{"formula": "Rb3Sm2TmTe6", "sg": "#12", "xc": "r2SCAN+rVV10", "hole mass (along a) [m_e]": 0.38, "hole mass (along b) [m_e]": 0.38, "hole mass (normal to the ab plane) [m_e]": 2.5}
{"formula": "KLuGeSe3", "sg": "#11", "xc": "r2SCAN+rVV10", "hole mass (along b) [m_e]": 0.40, "hole mass (at 2° from [101]) [m_e]": 1.1, "hole mass (at 13° from [10−1]) [m_e]": 12}
{"formula": "ordered Hg0.5Zn0.5Te", "sg": "#31", "xc": "r2SCAN+rVV10", "hole mass (along a) [m_e]": 0.17, "hole mass (along c) [m_e]": 0.64, "hole mass (along b) [m_e]": 5.1}
{"formula": "LaY3Al4O12", "sg": "#155", "xc": "r²SCAN", "hole mass (in the ab plane) [m_e]": 2.5, "hole mass (along c) [m_e]": 1.0}
{"formula": "C28H24CoN4O10", "sg": "#2", "xc": "r2SCAN+rVV10", "hole mass (along [10−1]) [m_e]": 27}
{"formula": "Zn4ZrTiO8", "sg": "#12", "xc": "r²SCAN", "hole mass (along b) [m_e]": 0.83, "hole mass (at 20° from the normal to the bc plane) [m_e]": 1.8, "hole mass (at 20° from c) [m_e]": 5.4}
{"formula": "C5H10N2S5", "sg": "#2", "xc": "r2SCAN+rVV10", "hole mass (at 3° from a) [m_e]": 10, "hole mass (at 13° from c) [m_e]": 21}
{"formula": "Na2CeScSe4", "sg": "#10", "xc": "r2SCAN+rVV10", "hole mass (along b) [m_e]": 15}
{"formula": "MgNiSiO4 olivine", "xc": "r2SCAN+U", "hole mass (along b) [m_e]": 3.7, "hole mass (along a) [m_e]": 17}
{"formula": "C24H14F12N4O8Rh2", "sg": "#2", "xc": "r2SCAN+rVV10", "hole mass (at 2° from [101]) [m_e]": 2.1, "hole mass (at 21° from [10−1]) [m_e]": 49}
{"formula": "TaVI6", "sg": "#162", "xc": "r2SCAN+U+rVV10", "hole mass (in the ab plane) [m_e]": 2.8, "hole mass (along c) [m_e]": 0.51}
{"formula": "SrTi4(AsO4)6", "sg": "#148", "xc": "r²SCAN", "hole mass (in the ab plane) [m_e]": 21, "hole mass (along c) [m_e]": 15}
{"formula": "4H-AlN", "xc": "r²SCAN", "hole mass (in the ab plane) [m_e]": 4.2, "hole mass (along c) [m_e]": 0.63}
{"formula": "PbO", "sg": "#44", "xc": "r2SCAN+rVV10", "hole mass (along a) [m_e]": 0.79, "hole mass (along b) [m_e]": 1.4, "hole mass (along c) [m_e]": 1.4}
{"formula": "Tl2UO2S2", "sg": "C2/m", "xc": "r2SCAN+rVV10", "hole mass (at 2° from a) [m_e]": 0.24, "hole mass (along b) [m_e]": 2.6, "hole mass (at 2° from the normal to the ab plane) [m_e]": 4.8}
{"formula": "CaRuBO5", "sg": "#15", "xc": "r²SCAN", "hole mass (at 13° from [101]) [m_e]": 1.3, "hole mass (at 8° from [10−1]) [m_e]": 1.6, "hole mass (along b) [m_e]": 2.2}
{"formula": "HgCoCl4", "sg": "#112", "xc": "r2SCAN+U+rVV10", "hole mass (in the ab plane) [m_e]": 1.6, "hole mass (along c) [m_e]": 20}
{"formula": "NH3BH3", "sg": "Cmc21", "xc": "r2SCAN+rVV10", "hole mass (along b) [m_e]": 1.6, "hole mass (along c) [m_e]": 2.3, "hole mass (along a) [m_e]": 5.0}
{"formula": "K2TeS4", "sg": "C2/m", "xc": "r2SCAN+rVV10", "hole mass (along c) [m_e]": 0.69, "hole mass (along b) [m_e]": 0.92, "hole mass (normal to the bc plane) [m_e]": 4.0}
{"formula": "NaGeSbO5", "sg": "#33", "xc": "r²SCAN", "hole mass (along c) [m_e]": 4.1, "hole mass (along b) [m_e]": 49}
{"formula": "RbNiI3", "sg": "#194", "xc": "r2SCAN+U+rVV10", "hole mass (in the ab plane) [m_e]": 0.86, "hole mass (along c) [m_e]": 1.4}
{"formula": "KHgAsCl6", "sg": "#149", "xc": "r2SCAN+rVV10", "hole mass (in the ab plane) [m_e]": 9.6, "hole mass (along c) [m_e]": 2.7}
{"formula": "Na2Ca3Si3O10", "sg": "C2/c", "xc": "r²SCAN", "hole mass (at 15° from c) [m_e]": 22, "hole mass (along b) [m_e]": 25}
{"formula": "CsTl2MoCl8", "sg": "#10", "xc": "r2SCAN+U+rVV10", "hole mass (along [101]) [m_e]": 0.84, "hole mass (along b) [m_e]": 1.5, "hole mass (at 11° from [10−1]) [m_e]": 37}
{"formula": "Na2BiInO4", "sg": "#10", "xc": "r²SCAN", "hole mass (at 3° from a) [m_e]": 0.98, "hole mass (along b) [m_e]": 4.9, "hole mass (at 3° from the normal to the ab plane) [m_e]": 13}
{"formula": "HgCl", "sg": "I4/mmm", "xc": "r2SCAN+rVV10", "hole mass (in the ab plane) [m_e]": 0.81, "hole mass (along c) [m_e]": 5.5}
{"formula": "NaTlMgCl6", "sg": "#163", "xc": "r2SCAN+rVV10", "hole mass (in the ab plane) [m_e]": 12, "hole mass (along c) [m_e]": 4.0}
{"formula": "Rb2ZnP2Se6", "sg": "#2", "xc": "r2SCAN+rVV10", "hole mass (at 24° from [011]) [m_e]": 1.6, "hole mass (at 18° from [11−1]) [m_e]": 2.9, "hole mass (at 28° from the normal to the bc plane) [m_e]": 4.3}
{"formula": "NaOsCl6", "sg": "#148", "xc": "r2SCAN+rVV10", "hole mass (in the ab plane) [m_e]": 3.5, "hole mass (along c) [m_e]": 3.1}
{"formula": "RbLiMnCl4", "sg": "#11", "xc": "r2SCAN+U+rVV10", "hole mass (along b) [m_e]": 8.9, "hole mass (along c) [m_e]": 13, "hole mass (normal to the bc plane) [m_e]": 45}
{"formula": "KFe(CO3)2", "sg": "#148", "xc": "r2SCAN+U", "hole mass (in the ab plane) [m_e]": 3.1}
{"formula": "BaBiS2F", "sg": "P4/nmm", "xc": "r2SCAN+rVV10", "hole mass (in the ab plane) [m_e]": 0.33, "hole mass (along c) [m_e]": 37}